{"formula": "yavapaiite-type BaMoP2O8", "case": "+2% equibiaxial strain in (001)", "xc": "GGA-PBEsol", "longest P bond length in the first coordination shell [Å]": 1.567, "perpendicular strain ε_⊥ along the (001) normal [%]": -1.655}
{"formula": "WSSe", "case": "two-dimensional (2D) nanosheet, in-plane ε_xx = ε_yy = +1.5%", "xc": "GFN1-xTB (tight binding)", "computed direct band gap [eV]": 1.865}
{"formula": "Cs2KInI6", "sg": "Fm-3m", "xc": "HSE06@PBE", "computed E_gap [eV]": 2.14}
{"formula": "KPtIn", "sg": "F-43m", "xc": "r²SCAN", "density of states N(E) averaged over approximately E_F ± 0.2 eV [states/eV per atom]": 0.462, "average Fermi velocity [10⁵ m/s]": 4.670}